Computed values

Calculations on LaN (P6_3mc) (using the AcN cell parameters) with PBEsol yield an elastic stiffness coefficient c33 of 64.73 GPa, an elastic stiffness coefficient c44 of 37.17 GPa, a Poisson's ratio (Hill) of 0.309, a longitudinal acoustic velocity (polycrystalline average) of 4.100 km/s, a polycrystalline transverse sound velocity of 2.157 km/s and a Debye characteristic temperature from elastic data of 248.1 K. When unstrained LaN (B1, Fm-3m) is measured, the Debye temperature is 300 K (calorimetric, computed per mole of metal atoms, not per mole of all atoms, low-temperature specific heat).

Calculations on ordered Mg0.25Cd0.75O (P3m1) with r²SCAN yield an elastic stiffness coefficient c33 of 159.8 GPa and an elastic stiffness coefficient c44 of 18.23 GPa.

Calculations on ordered NaCl0.8Br0.2 (I4/mmm) with PBEsol yield an elastic stiffness coefficient c33 of 52.46 GPa and an elastic stiffness coefficient c44 of 11.33 GPa.

With PBEsol+D3(BJ), we obtain for MgCdPI (P3m1) an elastic stiffness coefficient c33 of 40.88 GPa and an elastic stiffness coefficient c44 of 1.43 GPa.